Computed values

According to HSE06 ΔSCF on r²SCAN geometries, a carbon–carbon defect pair (C_N–C_N) in cubic BN [F-43m] (charge 0, atom: N with 4 B at 1.57 to 1.60 Å, 2.6 Å from the defect) (remark: such values missed their lab check) has a N 1s binding energy shift with respect to the pristine bulk of 0.08 eV.